1. HfZrO4 (Pc), carbon at the oxygen position (C_O), polar orthorhombic phase, Hf and Zr in alternate (001) planes, charge -1, spin 1/2, on the O site with 2 Hf and 2 Zr at a mean 2.19 Å, about C1 symmetry, nucleus: C with 2 Hf at 2.14 to 2.23 Å and 2 Zr at 2.19 to 2.21 Å, part of the defect and with the most spin: DD-PBE0 on HSE06 geometries (remark: this charge is never the stable one) ¹³C isotropic hyperfine parameter a_iso 27.2 MHz, b(¹³C) (where A∥ = a + 2b) 57.8 MHz, spin-up minus spin-down electron count in the atom's Voronoi cell 0.662 electrons